First-principles data

Task: estimate the rev-vdW-DF2 result for the dissociation of adsorbed Si2H6 into adsorbed SiH3SiH2 and adsorbed H on the Si-terminated (011) surface of IrSi (b < a < c setting) precovered with 5.1 F per nm² (surface cell area 1.57 nm²).
Answer: Si-H distance in the transition state (breaking bond) 1.65 Å, magnitude of the transition state's imaginary frequency (rigid slab) 79 cm-1, net Bader charge on the adsorbate in the transition state 0.31 e and zero-point correction to the forward barrier 0.00 eV

Q: What does rev-vdW-DF2 give for the reaction Si3H8* + F* → SiH3SiH2SiH2* + HF* on Si-terminated PtSi(011) (axes b < a < c) precovered with 5.1 F per nm² (1.58 nm² cell)?
A: The Si-H distance in the transition state (breaking bond) is 2.18 Å, the H-F distance in the transition state (forming bond) is 1.60 Å, the magnitude of the transition state's imaginary frequency (rigid slab) is 434 cm-1, the net Bader charge on the adsorbate in the transition state is 0.01 e and the zero-point correction to the forward barrier is -0.08 eV.

Q: What does rev-vdW-DF2 give for the reaction Si3H8* → SiH3SiH2SiH2* + H* on Si-terminated NbSi2(10-12) precovered with 13.7 Si per nm² (1.53 nm² cell) (remark: the layer has a lower arrangement that the search missed)?
A: The Si-H distance in the transition state (breaking bond) is 1.79 Å, the magnitude of the transition state's imaginary frequency (rigid slab) is 187 cm-1, the net Bader charge on the adsorbate in the transition state is -0.35 e and the zero-point correction to the forward barrier is -0.07 eV.

Q: What does rev-vdW-DF2 give for the reaction SiHCl3* → SiCl3* + H* on Si-terminated CoSi2(111) precovered with 3.4 acac per nm² (1.49 nm² cell, acac: acetylacetonate) (remark: the layer has a lower arrangement that the search missed; counts from the reactant's rearranged layer; the barrier may be too low, as DFT didn't follow the whole path; a lower path may have been missed)?
A: The Si-H distance in the transition state (breaking bond) is 2.08 Å, the magnitude of the transition state's imaginary frequency (rigid slab) is 1101 cm-1, the net Bader charge on the adsorbate in the transition state is -0.52 e and the zero-point correction to the forward barrier is -0.14 eV.

Q: What does rev-vdW-DF2 give for the reaction SiH4* → SiH3* + H* on Si-terminated tetragonal MoSi2(112) precovered with 9.7 F per nm² (1.24 nm² cell) (remark: the barrier may be too high, as the path starts above the reactants' lowest state; the surface itself rearranges; the layer rearranges into a higher form than its reference, and a lower one may exist; may include a further rebuilding of the surface)?
A: The Si-H distance in the transition state (breaking bond) is 1.97 Å, the magnitude of the transition state's imaginary frequency (rigid slab) is 312 cm-1, the net Bader charge on the adsorbate in the transition state is -0.22 e and the zero-point correction to the forward barrier is -0.04 eV.

Q: What does rev-vdW-DF2 give for the reaction SiH3CH3* → SiH2CH3* + H* on Ru/Si-terminated CsCl-type RuSi(110) precovered with 7.2 Cl per nm² (0.97 nm² cell) (remark: the surface itself rearranges; the layer rearranges into a higher form than its reference, and a lower one may exist)?
A: The Si-H distance in the transition state (breaking bond) is 3.19 Å, the magnitude of the transition state's imaginary frequency (rigid slab) is 647 cm-1, the net Bader charge on the adsorbate in the transition state is 0.19 e and the zero-point correction to the forward barrier is -0.07 eV.

Task: estimate the rev-vdW-DF2 result for the reaction SiH4* → SiH3* + H* on Si/Ti-terminated C54-TiSi2(131) (axes a < b < c).
Answer: Si-H distance in the transition state (breaking bond) 2.00 Å, magnitude of the transition state's imaginary frequency (rigid slab) 585 cm-1, net Bader charge on the adsorbate in the transition state -0.70 e and zero-point correction to the forward barrier -0.07 eV

Task: estimate the rev-vdW-DF2 result for Si3H8(ads) → SiH3SiH2SiH2(ads) + H(ads) on Ti5Si3(0001) with mixed Si/Ti termination (remark: the program warned about an electronic state; it probably has a faster way to split).
Answer: Si-H distance in the transition state (breaking bond) 2.59 Å, magnitude of the transition state's imaginary frequency (rigid slab) 400 cm-1, net Bader charge on the adsorbate in the transition state -1.16 e and zero-point correction to the forward barrier -0.07 eV